| Compound | Space group | System | Functional | Remark | Result |
|---|---|---|---|---|---|
| GaInS₃ | P6₃/mmc | - | vdW-DF3-opt2 | - | cell volume per atom 21 A^3/atom |
| IrSF | P3m1 | under an applied pressure of 2 GPa | DD-PBE0 | - | calculated direct gap Eg,dir 2.887 eV |
| Zn₃Au₂CuLa₃Mg₃ | Imm2 | - | DFT (r2SCAN) | - | cell volume per atom 22 A^3/atom |
| Zn₃CdTeSSe₂ | Amm2 | - | DFT (PBEsol) | without LO-TO splitting | highest phonon wavenumber at q = 0 (without LO–TO splitting) 262 cm⁻¹ |
| CdZn₃Be₂Se₂Te₄ | C2 | ε_[100] = -2%, uniaxial | PET-OMat-S (machine-learned potential) | - | cell volume per atom 26 A^3/atom |
| PdCaBaO₄ | P2/m | - | MACE-MPA-0 (machine-learned potential) | - | Voigt–Reuss–Hill shear modulus 38.95 GPa; Young's modulus E in the Hill approximation 100.2 GPa; max. Γ phonon freq. (computed cell) 466.2 cm⁻¹; ΔE_mix vs. Cmmm Ba₂PdO₄ and Cmmm Ca₂PdO₄ 5.001 meV/atom; Poisson's ratio from the Hill-averaged bulk and shear moduli 0.286; polycrystalline longitudinal sound velocity 5.184 km/s |
| CSi2 | C2/m | - | DFT (r2SCAN) | - | average C-site bond length (4 nearest neighbors) 1.854 Å |
| SnAlAg | F-43m | - | DFT (r2SCAN) | - | lowest zone-centre optic mode frequency (negative when imaginary) 144.4 cm⁻¹; electronic mean free path ℓ at 300 K 7.508 nm |